Calculated properties

Formula & Symmetry & System & Functional & Remark & ¹⁷O NQCC [MHz] \\
\hline
monoclinic HfO2 & P21/c, #14 & copper–lanthanum complex (Cu_{i}–La_{Hf}), charge +1, spin 1/2, about C1 symmetry, nucleus: O with 1 Cu at 1.91 Å, 2 Hf at 2.14 to 2.15 Å and 1 La at 2.42 Å, 1.91 Å from the atom with the most spin & PBEsol on HSE06 geometries & the sign means little, as η is near 1 & 4.27 \\